Formula & System & Theory & Remark & Result \\
\hline
amorphous SiO$_{2}$ surface with an OH density of 4.1 nm⁻² & tetrakis(dimethylamido)zirconium adsorbed on a full inhibitor layer of bis(dimethylamino)dimethylsilane (bound by SiMe2(NMe2)2 + H* → SiC4H12N* + C2H7N; 2.1 per nm²), supercell area 1.45 nm², p$_{gas}$ = 10 Pa & transition-state theory on optB88-vdW//r²SCAN+rVV10 & not checked against measurements; one patch of a glass that a learned potential made; the slab has a lower form; with estimated vibrations & log10 of the equilibrium site occupancy (fraction of sites) by the intact molecule at 250 °C, neglecting reactions -6.3 \\
amorphous Al2O3 with 7.2 OH per nm² & MoO2Cl2 adsorbed on a full inhibitor layer of ethanethiol (bound by EtSH + OH* → C2H5S* + H2O; 4.5 per nm²), less one molecule per cell,, 1.11 nm² cell, gas at 10 Pa & transition-state theory on HSE06-D3(BJ)//r²SCAN+rVV10 & not checked against measurements; one patch of a glass that a learned potential made; the slab has a lower form; with estimated vibrations & log10 of the equilibrium site occupancy (fraction of sites) by the intact molecule at 400 °C, neglecting reactions -4.5 \\
clean (0001) facet of Ru & (cyclopentadienyl)tris(dimethylamido)hafnium adsorbed on a full inhibitor layer of iodoethane (bound by EtI → C2H4* + I* + ½ H2; 2.5 per nm²), less one molecule per cell,, supercell area 1.57 nm², p$_{gas}$ = 10 Pa & transition-state theory on rev-vdW-DF2//r²SCAN+rVV10 & not checked against measurements; with estimated vibrations & log10 of the equilibrium site occupancy (fraction of sites) by the intact molecule at 250 °C, neglecting reactions -1.7 \\
clean (110) facet of W & tetrakis(dimethylamido)hafnium adsorbed, supercell area 1.13 nm², p$_{gas}$ = 10 Pa & transition-state theory on rev-vdW-DF2//r²SCAN+rVV10 & this method missed its lab check on desorption & log10 of the equilibrium site occupancy (fraction of sites) by the intact molecule at 250 °C, neglecting reactions 0.0 \\
model native oxide of W: a-WO$_{3}$, 4.1 OH nm⁻² & butanethiol adsorbed, supercell area 1.46 nm², p$_{gas}$ = 10 Pa & transition-state theory on optB88-vdW//r²SCAN+rVV10 & not checked against measurements; one patch of a glass that a learned potential made & log10 of the equilibrium site occupancy (fraction of sites) by the intact molecule at 250 °C, neglecting reactions -4.1 \\
clean (0001) facet of Co & tetrakis(dimethylamido)zirconium adsorbed, supercell area 0.84 nm², p$_{gas}$ = 10 Pa & transition-state theory on r²SCAN+rVV10 & crowded by its periodic images & log10 of the equilibrium site occupancy (fraction of sites) by the intact molecule at 250 °C, neglecting reactions 0.0 \\
amorphous TiO2 with 4.1 OH per nm² & tetrakis(dimethylamido)hafnium adsorbed on a full inhibitor layer of trimethoxy(propyl)silane (bound by Si(nPr)(OMe)3 + H* → SiC5H13O2* + CH4O; 2.0 per nm²), less one molecule per cell,, 1.46 nm² cell, gas at 10 Pa & transition-state theory on optB88-vdW//r²SCAN+rVV10 & not checked against measurements; one patch of a glass that a learned potential made; with estimated vibrations & log10 of the equilibrium site occupancy (fraction of sites) by the intact molecule at 250 °C, neglecting reactions -3.9 \\
amorphous InGaZnO4 with 6.9 OH per nm² & bis(ethylcyclopentadienyl)ruthenium adsorbed on a full inhibitor layer of butanethiol (bound by BuSH + OH* → C4H9S* + H2O; 5.2 per nm²), 1.16 nm² cell, gas at 10 Pa & transition-state theory on HSE06-D3(BJ)//r²SCAN+rVV10 & not checked against measurements; one patch of a glass that a learned potential made; the slab has a lower form; with estimated vibrations & log10 of the equilibrium site occupancy (fraction of sites) by the intact molecule at 250 °C, neglecting reactions -8.3 \\
disordered RuO$_{2}$ on Ru(0001) with an OH density of 3.8 nm⁻² (ruthenium native-oxide model) & tetrakis(dimethylamido)hafnium adsorbed on a full inhibitor layer of (dimethylamino)trimethylsilane (bound by SiMe3(NMe2) + H* → SiC3H9* + C2H7N; 2.5 per nm²), supercell area 1.57 nm², p$_{gas}$ = 10 Pa & transition-state theory on optB88-vdW//r²SCAN+rVV10 & not checked against measurements; its electronic state is in doubt; one patch of a glass that a learned potential made; with estimated vibrations & log10 of the equilibrium site occupancy (fraction of sites) by the intact molecule at 250 °C, neglecting reactions -7.2 \\
a-Si$_{3}$N$_{4}$ surface bearing 4.3 NH$_{2}$ groups and 4.3 NH groups per nm² & HfI4 adsorbed on a full inhibitor layer of acetic acid (bound by AcOH + NH2* → C2H3O2* + NH3; 4.3 per nm²), supercell area 1.16 nm², p$_{gas}$ = 10 Pa & transition-state theory on r²SCAN+rVV10 & not checked against measurements; one patch of a glass that a learned potential made; the slab has a lower form; with estimated vibrations & log10 of the equilibrium site occupancy (fraction of sites) by the intact molecule at 250 °C, neglecting reactions -1.4 \\
clean (110) facet of Mo & TaCl5 adsorbed, supercell area 1.12 nm², p$_{gas}$ = 10 Pa & transition-state theory on optB88-vdW//r²SCAN+rVV10 & not checked against measurements & log10 of the equilibrium site occupancy (fraction of sites) by the intact molecule at 250 °C, neglecting reactions 0.0 \\
bare TiN(100) & MoOCl4 adsorbed on a full inhibitor layer of butylphosphonic acid (bound by BuPO3H2 → PC4H10O3* + ½ H2; 5.6 per nm²), less one molecule per cell,, 1.78 nm² cell, gas at 10 Pa & transition-state theory on optB88-vdW//r²SCAN+rVV10 & not checked against measurements; each molecule is taken to wait as the bound ion; the adsorbed precursor is ionized, so this holds only at about one per cell; with estimated vibrations & log10 of the equilibrium site occupancy (fraction of sites) by the intact molecule at 400 °C, neglecting reactions -0.4 \\
clean (111) facet of Cu & tetrakis(tert-butoxo)hafnium adsorbed on a full inhibitor layer of ethanol (bound by EtOH → C2H5O* + ½ H2; 4.7 per nm²), less one molecule per cell,, supercell area 1.48 nm², p$_{gas}$ = 10 Pa & transition-state theory on optB88-vdW//r²SCAN+rVV10 & not checked against measurements; with estimated vibrations & log10 of the equilibrium site occupancy (fraction of sites) by the intact molecule at 250 °C, neglecting reactions -5.9 \\
hydroxylated monoclinic ZrO2(-111), with 4.5 bridging OH per nm², carrying the product of O-H* + Ru(EtCp)2 → O-Ru(EtCp)* + EtCpH & H2 adsorbed, supercell area 1.33 nm², p$_{gas}$ = 10 Pa & transition-state theory on rev-vdW-DF2//r²SCAN+rVV10 & not checked against measurements; the precursor's own reaction is doubtful & log10 of the equilibrium site occupancy (fraction of sites) by the intact molecule at 250 °C, neglecting reactions -9.9 \\
model native oxide of Cu: Cu$_{2}$O(100), bridging OH coverage 5.6 per nm² & bis(ethylcyclopentadienyl)ruthenium adsorbed on a full inhibitor layer of butylphosphonic acid (bound by BuPO3H2 + OH* → PC4H10O3* + H2O; 5.6 per nm²), less one molecule per cell,, supercell area 1.43 nm², p$_{gas}$ = 10 Pa & transition-state theory on r²SCAN+rVV10 & not checked against measurements; the reference layer relaxed to a lower form; with estimated vibrations & log10 of the equilibrium site occupancy (fraction of sites) by the intact molecule at 250 °C, neglecting reactions -8.1 \\